First-principles data

r²SCAN run on hexagonal Ti₆CoAs₂ (P6̄2m, no. 189) finished: maximum integrated spin magnetization within an atomic sphere = 0.38 μB
r²SCAN run on monoclinic Nb₄Co₂In₅ (P2/m, no. 10) finished: maximum integrated spin magnetization within an atomic sphere = 1.20 μB
r²SCAN+U run on tetragonal Sr₂EuCu₂NbO₈ (I4/mcm, no. 140) finished: maximum integrated spin magnetization within an atomic sphere = 6.03 μB, splitting between spin-up and spin-down bands averaged over the top 1 eV of filled states = 0.001 eV, average spin splitting in the lowest 1 eV of unoccupied states = 0.00 eV, energy difference E_non-AM − E_AM between the most stable non-altermagnetic and altermagnetic orders = 0.0 meV per magnetic atom
r²SCAN+U+rVV10 run on tetragonal BaCoCl₄ (I4₁/amd, no. 141) finished: maximum integrated spin magnetization within an atomic sphere = 2.59 μB
r²SCAN run on triclinic Y₃CoAg (P1̄, no. 2) finished: maximum integrated spin magnetization within an atomic sphere = 1.22 μB
r²SCAN+U run on orthorhombic SrMnB₂O₅ (Pbca, no. 61) finished: maximum integrated spin magnetization within an atomic sphere = 4.26 μB, splitting between spin-up and spin-down bands averaged over the top 1 eV of filled states = 0.007 eV, average spin splitting in the lowest 1 eV of unoccupied states = 0.007 eV, energy difference E_non-AM − E_AM between the most stable non-altermagnetic and altermagnetic orders = 0.2 meV per magnetic atom
r²SCAN run on tetragonal Mo₂FePt (P4/mmm, no. 123) finished: maximum integrated spin magnetization within an atomic sphere = 2.23 μB
r²SCAN+rVV10 run on tetragonal K₂ReCl₄F₂ (I4/mmm, no. 139) finished: maximum integrated spin magnetization within an atomic sphere = 1.35 μB
r²SCAN run on hexagonal MgMn₃Fe₃P₄ (P6̄m2, no. 187) finished: maximum integrated spin magnetization within an atomic sphere = 2.61 μB
r²SCAN+U run on Sr2CrTaO6 (I4/m) finished: maximum integrated spin magnetization within an atomic sphere = 2.38 μB
r²SCAN+rVV10 run on monoclinic Rb₂MgNpS₄ (P2/m, no. 10) finished: maximum integrated spin magnetization within an atomic sphere = 2.92 μB
r²SCAN run on tetragonal Nb₂MnNi₉ (P4/mmm, no. 123) finished: maximum integrated spin magnetization within an atomic sphere = 3.85 μB
r²SCAN run on trigonal Rb₂NbF₆ (P3̄m1, no. 164) finished: maximum integrated spin magnetization within an atomic sphere = 0.48 μB
r²SCAN+U run on monoclinic Ba₃CrSn₂O₉ (C2/m, no. 12) finished: maximum integrated spin magnetization within an atomic sphere = 1.74 μB
r²SCAN run on monoclinic Fe₂Rh₃Pt₄ (C2/m, no. 12) finished: maximum integrated spin magnetization within an atomic sphere = 3.44 μB
r²SCAN run on tetragonal RuRhPt₄ (P4/mmm, no. 123) finished: maximum integrated spin magnetization within an atomic sphere = 1.10 μB